Calculations on SrZnPdGe2 (space group I-4m2, tetragonal) with BLYP yield a DOS near EF (about ±0.2 eV) of 0.364 states/eV per atom.
Calculations on Y2RhSi2 (space group P4/mbm, tetragonal) with AM05 yield a DOS near EF (about ±0.2 eV) of 0.503 states/eV per atom.
With optB86b-vdW, we obtain for Ti3S2Se4 (space group P-3m1, trigonal) a DOS near EF (about ±0.2 eV) of 0.310 states/eV per atom.
With DFT (r2SCAN), we obtain for Sb4AlNAs4 (space group I-4, tetragonal) (-1% [110] uniaxial strain) a DOS near EF (about ±0.2 eV) of 0.073 states/eV per atom, a strain energy of 0.308 meV/atom and a uniaxial tensile stress (negative in compression) of -0.392 GPa.
Calculations on Ti4NbCu3 (space group P4/mmm, tetragonal) with DFT (r2SCAN) yield a DOS near EF (about ±0.2 eV) of 0.946 states/eV per atom, a near-EF spin polarization of 5.15 % and a maximum atom-resolved spin moment of 0.835 Bohr magnetons.
Calculations on MoZr2TiN4 (space group Cmmm, orthorhombic) with DFT (r2SCAN) yield a DOS near EF (about ±0.2 eV) of 0.342 states/eV per atom.
Calculations on full-Heusler MnCo2Al with r2SCAN+rVV10 yield a DOS near EF (about ±0.2 eV) of 0.554 states/eV per atom, an average electron speed at the Fermi level of 1.893 10⁵ m/s, a near-EF spin polarization of 34.38 % and a maximum atom-resolved spin moment of 2.894 Bohr magnetons.
With r2SCAN+SOC, we obtain for Ag5In (space group P4/mmm) a DOS near EF (about ±0.2 eV) of 0.280 states/eV per atom.